Calculated properties

Q: What does PBEsol (partly with r2SCAN force constants) + T-matrix and Boltzmann transport give for P on Si's site in beta-Si3N4 in P63/m (charge -1, P relaxed off the site, like an interstitial beside a vacancy, no free-carrier scattering, 1e20 defects/cm³, averaged over directions) (remark: the same calculation in r2SCAN missed its lab check on dopants that give free carriers; the defect's scattering is probably a little low; this method makes the pure crystal's conductivity far too high)?
A: The Δ(1/κ) at room temperature is 4.7 m K/kW.